## trigonal AlBP₂ in P3m1, no. 156, -3% uniaxial strain along [1-100]
DFT-PBEsol results
mean transverse strain: 0.562 %

## shandite-type Ni3Sn2S2 in R-3m, -2.4% uniaxial strain along [0001]
DFT-PBEsol results
mean transverse strain: 0.904 %